Calculations on Zn on Li's site in Li2O in Pnma (site 4c at 0.14 0.25 0.58) with HSE yield a transition level (+1/−1) above Ev of 5.08 eV, a transition level (+1/−1) below Ec of 2.41 eV, a double acceptor level (−1/−2) above Ev of 5.71 eV, a double acceptor level (−1/−2) below Ec of 1.78 eV, a triple acceptor level (−2/−3) above Ev of 6.11 eV and a triple acceptor level (−2/−3) below Ec of 1.38 eV.
Calculations on a Mg_B-V_N pair in BN in F-43m, No. 216 with HSE yield a double acceptor level (−1/−2) above Ev of 5.70 eV and a double acceptor level (−1/−2) below Ec of 0.10 eV.